{"formula": "Ti2Ta2NbC5", "sg": "R3m", "case": "(10-110) surface", "xc": "DFT-r2SCAN", "ΔE_H* (r2SCAN) [eV]": -0.29, "ΔE_Cl* (r2SCAN) [eV]": -1.57, "E_ads(H) − E_ads(Cl) (r2SCAN) [eV]": 1.28}
{"formula": "Zr5Al3C", "sg": "P63/mcm", "xc": "DFT-PBEsol", "bulk modulus B0 [GPa]": 113}
{"formula": "disodium ditelluride", "sg": "P6_3/mmc, hexagonal", "xc": "r2SCAN+rVV10", "magnetization M [μB per atom]": 0.00}
{"formula": "K2Zn3O4", "sg": "C2/c", "xc": "DFT-HSE06", "calculated smallest direct band-gap energy Eg,dir [eV]": 3.12}
{"formula": "Ag5Ga2", "sg": "C2/c, monoclinic", "case": "(201) slab", "xc": "DFT-r2SCAN", "remark": "on (201), next to Ga", "ΔE‡_diss from H2O(g) (r²SCAN) [eV]": 0.91, "dissociation barrier of adsorbed H2O (r2SCAN) [eV]": 1.16, "energy of the H2O dissociation transition state with the r2SCAN functional [eV]": 0.913}
{"formula": "SrMg5Ge2", "sg": "Immm, orthorhombic", "xc": "DFT-r2SCAN", "formation energy [eV atom⁻¹]": -0.33}
{"formula": "Mg16PS15", "sg": "Fmm2, orthorhombic", "case": "(131) slab", "xc": "DFT-r2SCAN", "specific surface energy [J/m^2]": 0.79}
{"formula": "CsAlSe2", "sg": "C2/c, monoclinic", "xc": "r2SCAN+rVV10", "V/N [Å3/atom]": 33.3}
{"formula": "Sc4As3", "sg": "I-43d, cubic", "xc": "DFT-r2SCAN", "bulk modulus B0 [GPa]": 91}
{"formula": "L10 NiPt", "case": "(101) slab", "xc": "DFT-r2SCAN", "remark": "on (101), with the saddle 0.48 eV below the gas", "ΔE‡_diss from H2S(g) (r²SCAN) [eV]": 0.00}
{"formula": "La2Sc2O", "sg": "P-3m1, trigonal", "xc": "DFT-r2SCAN", "formation energy [eV atom⁻¹]": -1.13}
{"formula": "Ta5S2", "sg": "I4/mmm, tetragonal", "case": "(001) slab", "xc": "rev-vdW-DF2", "WF [eV]": 4.18}
{"formula": "rutile TiO2", "sg": "P42/mnm", "xc": "derived from HSE06, and from the study of self-trapping (r2SCAN, with the carrier's self-interaction removed), with any spin-orbit correction", "calculated self-trapped electron level above the VBM (any SOC correction included in the gap) [eV]": 2.66}
{"formula": "bcc elemental barium", "case": "(100) slab", "xc": "r2SCAN+rVV10", "specific surface energy [J/m^2]": 0.40}
{"formula": "Nb4InC2As", "sg": "P-6m2, hexagonal", "xc": "DFT-r2SCAN", "formation energy [eV atom⁻¹]": -0.64}
{"formula": "Ag2CdGeTeSe3", "sg": "Cm, monoclinic", "xc": "derived from HSE06, and from the study of doping limits (r2SCAN+rVV10, against HSE06's band edges)", "energy difference between the n-type and p-type doping limits [eV]": 0.51}